First-principles data

With PET-OMat-S (machine-learned potential), we obtain for a neutral La interstitial in La2Ru3RhGe4 [P-4m2] (30-atom cell, from the pure elements) an E_form of 5.02 eV.
With LDA, we obtain for Ca4NAsTe [Cmcm] a calculated largest eigenvalue gap in the neighborhood of the Fermi level of 0.655 eV and a calculated ε(lowest unoccupied) − ε(highest occupied) of 0.655 eV.
Calculations on Ta₂NbWC₃(112̄0) [R3m] (6.2-Å-thick slab) with r2SCAN+SOC (remark: doubtful: it includes the strain energy of another functional's geometry) yield a surface energy of 3.27 J m-2.
With EAM (force field), we obtain for Co₂Cu₂Ni₃ [P1̄] a cell volume per atom of 11.2 Å³/atom.